| Formula | Case | Functional | Remark | Result |
|---|---|---|---|---|
| wz-ZnO with a cation-site Cd concentration of 25% | (0001) film, 0% biaxial strain, one Zn36Cd12O48 SQS, lowest-barrier unconstrained switching path found, 48 f.u. | GGA-PBEsol | not checked against measurements | switching barrier Eb 52.2 meV per formula unit |
| polar orthorhombic (Pca21) Hf0.5Zr0.5O2 with Mg on 6.25% of the cation sites and W on 6.25% of the cation sites | stress-free, one quasi-random Hf14Zr14Mg2W2O64 cell, uniform polarization reversal with oxygen crossing the cation planes, through Pbcm | LDA | not checked against measurements | switching barrier Eb 134.2 meV per formula unit; reaction energy of polarization switching, E_final − E_initial, without dopant rearrangement 1.9 meV per formula unit; half the switched polarization along c 68.1 μC cm⁻² |